| crystal | space group | method | remark | formation energy per atom [eV atom⁻¹] |
|---|---|---|---|---|
| stannite copper manganese tin sulfide | I-42m, no. 121 | RPBE | doubtful: it includes the strain energy of another functional's geometry | -0.34 |
| TiMoRu₂ | P4/mmm, no. 123 | PBE | - | -0.26 |
| CsHgSe | Cmcm | r2SCAN | - | -0.54 |
| GeSn₂SiO₈ | C2/m, no. 12 | MACE-MPA-0 (machine-learned potential) | - | -1.97 |
| Cd₂Hg₂STe₃ | Pm, no. 6 | PET-OMAD-S+D3(BJ) (machine-learned potential) | - | -0.20 |
| TiMo2 | I4/mmm | PET-OMAD-S (machine-learned potential) | - | -0.17 |
| SrAu₂As₂ | P4/nmm, no. 129 | PBE | - | -0.51 |
| Sn₂GeSi₅ | Cm, no. 8 | PBE | - | 0.13 |